Computed values

1. reduced-density amorphous InGaZnO4 (ρ = 5.53 g cm⁻³), In atom (bonded to 4 O; 2.87 Å from the defect) at interstitial H (charge -1; as H on metal; nearest metals Zn at 1.7 Å, In at 1.9 Å, Zn at 2.9 Å, In at 2.9 Å and In at 3.4 Å): DFT (r2SCAN) (remark: such values missed their lab check, which had only other elements; a learned potential made the glass; usually not the lowest form at this charge) ¹¹⁵In quadrupolar coupling constant C_Q -151 MHz, quadrupolar asymmetry 0.55